Simulation summary

Q: What does r²SCAN give for Co$_{2}$NbSn in Fm$\bar{3}$m, no. 225?
A: The per-axis rms displacement of Co atoms from equilibrium at 0 K is 0.041 angstrom, the per-axis rms displacement of Nb atoms from equilibrium at 0 K is 0.034 angstrom and the per-axis rms displacement of Sn atoms from equilibrium at 0 K is 0.033 angstrom.

Q: What does r²SCAN give for La$_{2}$MgZnS$_{5}$ in Cmc2$_{1}$, no. 36?
A: The per-axis rms displacement of La atoms from equilibrium at 0 K is 0.036 angstrom, the per-axis rms displacement of Mg atoms from equilibrium at 0 K is 0.060 angstrom, the per-axis rms displacement of Zn atoms from equilibrium at 0 K is 0.048 angstrom and the per-axis rms displacement of S atoms from equilibrium at 0 K is 0.051 angstrom.

Q: What does r²SCAN give for NaCa$_{2}$Al$_{2}$(PO$_{4}$)$_{2}$(OH)F$_{4}$·2H$_{2}$O in P2$_{1}$/m, no. 11?
A: The per-axis rms displacement of F atoms from equilibrium at 0 K is 0.059 angstrom.

Q: What does r²SCAN give for LiH$_{2}$PO$_{3}$ in Pna2$_{1}$, no. 33?
A: The per-axis rms displacement of Li atoms from equilibrium at 0 K is 0.084 angstrom, the per-axis rms displacement of H atoms from equilibrium at 0 K is 0.131 angstrom, the per-axis rms displacement of P atoms from equilibrium at 0 K is 0.051 angstrom and the per-axis rms displacement of O atoms from equilibrium at 0 K is 0.069 angstrom.

Task: estimate the r²SCAN result for full-Heusler Co$_{2}$TiGe.
Answer: per-axis rms displacement of Co atoms from equilibrium at 0 K 0.039 angstrom, per-axis rms displacement of Ti atoms from equilibrium at 0 K 0.038 angstrom and per-axis rms displacement of Ge atoms from equilibrium at 0 K 0.036 angstrom

Q: What does r²SCAN give for BaMgO2 in P3121?
A: The per-axis rms displacement of Ba atoms from equilibrium at 0 K is 0.038 angstrom, the per-axis rms displacement of Mg atoms from equilibrium at 0 K is 0.049 angstrom and the per-axis rms displacement of O atoms from equilibrium at 0 K is 0.063 angstrom.

Q: What does r²SCAN give for CaAl2O4 in P21/m?
A: The per-axis rms displacement of Ca atoms from equilibrium at 0 K is 0.045 angstrom, the per-axis rms displacement of Al atoms from equilibrium at 0 K is 0.041 angstrom and the per-axis rms displacement of O atoms from equilibrium at 0 K is 0.049 angstrom.

Task: estimate the r²SCAN result for Ca$_{2}$Al$_{2}$SiO$_{7}$ in P2$_{1}$, no. 4.
Answer: per-axis rms displacement of Ca atoms from equilibrium at 0 K 0.052 angstrom, per-axis rms displacement of Al atoms from equilibrium at 0 K 0.044 angstrom, per-axis rms displacement of Si atoms from equilibrium at 0 K 0.042 angstrom and per-axis rms displacement of O atoms from equilibrium at 0 K 0.058 angstrom

Q: What does r²SCAN give for CaZnSiO4·H2O in Cc?
A: The per-axis rms displacement of Ca atoms from equilibrium at 0 K is 0.047 angstrom, the per-axis rms displacement of Zn atoms from equilibrium at 0 K is 0.043 angstrom, the per-axis rms displacement of H atoms from equilibrium at 0 K is 0.127 angstrom, the per-axis rms displacement of Si atoms from equilibrium at 0 K is 0.042 angstrom and the per-axis rms displacement of O atoms from equilibrium at 0 K is 0.059 angstrom.

Q: What does r²SCAN give for NbMnP in Pnma, no. 62?
A: The per-axis rms displacement of Nb atoms from equilibrium at 0 K is 0.034 angstrom, the per-axis rms displacement of Mn atoms from equilibrium at 0 K is 0.038 angstrom and the per-axis rms displacement of P atoms from equilibrium at 0 K is 0.042 angstrom.

Q: What does r2SCAN+U give for NiGaAlO$_{4}$ in Imma, no. 74?
A: The per-axis rms displacement of Ni atoms from equilibrium at 0 K is 0.036 angstrom, the per-axis rms displacement of Ga atoms from equilibrium at 0 K is 0.034 angstrom, the per-axis rms displacement of Al atoms from equilibrium at 0 K is 0.042 angstrom and the per-axis rms displacement of O atoms from equilibrium at 0 K is 0.049 angstrom.

Task: estimate the r²SCAN result for Dy$_{2}$OS$_{2}$ in Pnma, no. 62.
Answer: per-axis rms displacement of Dy atoms from equilibrium at 0 K 0.033 angstrom, per-axis rms displacement of O atoms from equilibrium at 0 K 0.052 angstrom and per-axis rms displacement of S atoms from equilibrium at 0 K 0.051 angstrom

Task: estimate the r²SCAN result for IrP$_{2}$ in P2$_{1}$/c, no. 14.
Answer: per-axis rms displacement of Ir atoms from equilibrium at 0 K 0.024 angstrom and per-axis rms displacement of P atoms from equilibrium at 0 K 0.040 angstrom

Q: What does r²SCAN give for Ba$_{3}$Ta$_{4}$O$_{12}$ in Im$\bar{3}$m, no. 229?
A: The per-axis rms displacement of Ba atoms from equilibrium at 0 K is 0.033 angstrom, the per-axis rms displacement of Ta atoms from equilibrium at 0 K is 0.025 angstrom and the per-axis rms displacement of O atoms from equilibrium at 0 K is 0.054 angstrom.

Task: estimate the r2SCAN+rVV10 result for ottemannite Sn$_{2}$S$_{3}$.
Answer: per-axis rms displacement of Sn atoms from equilibrium at 0 K 0.043 angstrom and per-axis rms displacement of S atoms from equilibrium at 0 K 0.053 angstrom

Task: estimate the r²SCAN result for NbSbO$_{5}$ in C2/c, no. 15.
Answer: per-axis rms displacement of Nb atoms from equilibrium at 0 K 0.034 angstrom, per-axis rms displacement of Sb atoms from equilibrium at 0 K 0.027 angstrom and per-axis rms displacement of O atoms from equilibrium at 0 K 0.058 angstrom

Task: estimate the r²SCAN result for Mg2NF in I41/amd.
Answer: per-axis rms displacement of Mg atoms from equilibrium at 0 K 0.050 angstrom, per-axis rms displacement of N atoms from equilibrium at 0 K 0.052 angstrom and per-axis rms displacement of F atoms from equilibrium at 0 K 0.066 angstrom

Task: estimate the r2SCAN+rVV10 result for Cs$_{4}$BiSbCl$_{12}$ in I4$_{1}$/amd, no. 141.
Answer: per-axis rms displacement of Cs atoms from equilibrium at 0 K 0.051 angstrom, per-axis rms displacement of Bi atoms from equilibrium at 0 K 0.039 angstrom, per-axis rms displacement of Sb atoms from equilibrium at 0 K 0.042 angstrom and per-axis rms displacement of Cl atoms from equilibrium at 0 K 0.067 angstrom

Task: estimate the r²SCAN result for Hf$_{3}$Ni$_{2}$Si$_{3}$ in Cmcm, no. 63.
Answer: per-axis rms displacement of Hf atoms from equilibrium at 0 K 0.029 angstrom, per-axis rms displacement of Ni atoms from equilibrium at 0 K 0.041 angstrom and per-axis rms displacement of Si atoms from equilibrium at 0 K 0.045 angstrom

Task: estimate the r2SCAN+U result for Mn(NO$_{3}$)$_{2}$ in Pa$\bar{3}$, no. 205.
Answer: per-axis rms displacement of Mn atoms from equilibrium at 0 K 0.054 angstrom, per-axis rms displacement of N atoms from equilibrium at 0 K 0.058 angstrom and per-axis rms displacement of O atoms from equilibrium at 0 K 0.074 angstrom

Q: What does r²SCAN give for Sr$_{3}$Al$_{3}$TaSi$_{2}$O$_{14}$ in P321, no. 150?
A: The per-axis rms displacement of Sr atoms from equilibrium at 0 K is 0.040 angstrom, the per-axis rms displacement of Al atoms from equilibrium at 0 K is 0.044 angstrom, the per-axis rms displacement of Ta atoms from equilibrium at 0 K is 0.028 angstrom, the per-axis rms displacement of Si atoms from equilibrium at 0 K is 0.041 angstrom and the per-axis rms displacement of O atoms from equilibrium at 0 K is 0.057 angstrom.

Task: estimate the r²SCAN result for α-NaCuPO$_{4}$.
Answer: per-axis rms displacement of Na atoms from equilibrium at 0 K 0.069 angstrom, per-axis rms displacement of Cu atoms from equilibrium at 0 K 0.043 angstrom, per-axis rms displacement of P atoms from equilibrium at 0 K 0.041 angstrom and per-axis rms displacement of O atoms from equilibrium at 0 K 0.059 angstrom

Q: What does r²SCAN give for orthorhombic SrCeO$_{3}$?
A: The per-axis rms displacement of Sr atoms from equilibrium at 0 K is 0.043 angstrom, the per-axis rms displacement of Ce atoms from equilibrium at 0 K is 0.031 angstrom and the per-axis rms displacement of O atoms from equilibrium at 0 K is 0.065 angstrom.

Q: What does r²SCAN give for K2Nd2IrO7 in R-3c?
A: The per-axis rms displacement of K atoms from equilibrium at 0 K is 0.058 angstrom, the per-axis rms displacement of Nd atoms from equilibrium at 0 K is 0.033 angstrom, the per-axis rms displacement of Ir atoms from equilibrium at 0 K is 0.028 angstrom and the per-axis rms displacement of O atoms from equilibrium at 0 K is 0.061 angstrom.